Simulation summary

We ran DFT (PBE) on a sheet of HfSe4Ta (ε_biax = +2% in plane) and found that its mean nearest-neighbour distance is 2.643 Å, its geometric thickness (center to center of the outermost atoms) is 3.202 Å, its minimum first-shell coordination distance d_min of Se is 2.629 Å and its longest Se–X distance (X = first-shell neighbor) is 2.694 Å.
When FeS2 (Pa-3) is measured, the bulk modulus is 147 GPa (pyrite, single crystal, 298 K, derived from single-crystal elastic constants). We ran vdW-DF on pyrite FeS2 and found that its bulk modulus B is 133 GPa.